When gaseous Pt(OAc)2 (name: bis(acetato)platinum) is calculated with ωB97M-V//ωB97X-D3(BJ), the Pt 5d contribution to the hole orbital after ionisation without geometry relaxation is 78 %, the O 2p contribution to the hole orbital after ionisation without geometry relaxation is 21 % and the hole-orbital RMS radius (vertical ionisation) is 1.3 Å.

We ran ωB97M-V//ωB97X-D3(BJ) on gaseous PtS (name: platinum monosulfide) and found that its Pt 5d contribution to the hole orbital after ionisation without geometry relaxation is 43 %, its Pt 6s contribution to the hole orbital after ionisation without geometry relaxation is 38 %, its S 3p contribution to the hole orbital after ionisation without geometry relaxation is 18 % and its hole-orbital RMS radius (vertical ionisation) is 1.5 Å.

We ran ωB97M-V//ωB97X-D3(BJ) on gaseous PtOCl (name: chlorooxoplatinum) (remark: a ground state's spin is unsure; spin-contaminated) and found that its Pt 5d contribution to the hole orbital after ionisation without geometry relaxation is 38 %, its Pt 6s contribution to the hole orbital after ionisation without geometry relaxation is 34 %, its O 2p contribution to the hole orbital after ionisation without geometry relaxation is 22 % and its hole-orbital RMS radius (vertical ionisation) is 1.4 Å.